{"formula": "Ag7 Al3 Ca2", "sg": "P2/m", "xc": "r²SCAN", "stiffness matrix element C46 [GPa]": 1.6}
{"formula": "diterbium trioxide", "sg": "C2/m", "xc": "r²SCAN", "stiffness matrix element C44 [GPa]": 40.5, "stiffness matrix element C55 [GPa]": 76.3, "stiffness matrix element C66 [GPa]": 97.8, "stiffness matrix element C15 [GPa]": 20.1, "stiffness matrix element C25 [GPa]": 19.1, "stiffness matrix element C35 [GPa]": -4.5}
{"formula": "Na3Al(PO4)2", "sg": "C2/m", "xc": "r²SCAN", "stiffness matrix element C44 [GPa]": 29.1, "stiffness matrix element C55 [GPa]": 52.5, "stiffness matrix element C66 [GPa]": 66.0, "stiffness matrix element C15 [GPa]": 2.7, "stiffness matrix element C25 [GPa]": 13.9, "stiffness matrix element C35 [GPa]": 7.6}
{"formula": "B3 Ir1 Mo3", "sg": "Cmcm", "xc": "r²SCAN", "stiffness matrix element C44 [GPa]": 201, "stiffness matrix element C55 [GPa]": 211, "stiffness matrix element C66 [GPa]": 209}